First-principles data

According to GGA-PBEsol, W₂IrPt (Cmmm) has a resistivity at 300 K of 14.2 μΩ cm.